Calculated properties

Crystal & Symmetry & System & Method & Surface energy [J/m²] \\
\hline
scandium sesquitelluride(010) slab & C2/c, No. 15 & t_film = 6.1 Å & HSE06 hybrid DFT & 0.37 \\
PtMn₃(111) slab & Pm3̄m, No. 221 & t_film = 8.3 Å & CHGNet 0.3.0 (machine-learned potential) & 1.12 \\
TiAuAl & I4mm & (110) surface, 8.3 Å film & PET-MAD-S 1.6 (machine-learned potential) & 1.51 \\
Pd₃Ti(100) slab & I4/mmm, No. 139 & t_film = 7.7 Å & r²SCAN+rVV10 & 2.32 \\